DFT results

compound  case  method  remark  ideal tensile strength σ$_{max}$ (peak normal stress) [GPa]
Zn replacing Cu at the Σ5 [001](210) symmetrical tilt boundary of fcc Cu  zinc at an areal density of one atom per 0.14 nm² of interface, tensile loading normal to the interface at 0 K, no transverse strain allowed, 30-site bicrystal with a minimum width of 3.6 Å and interfaces 12 Å apart  GGA-PBEsol  not checked against measurements; usually a few % past an instability  19.0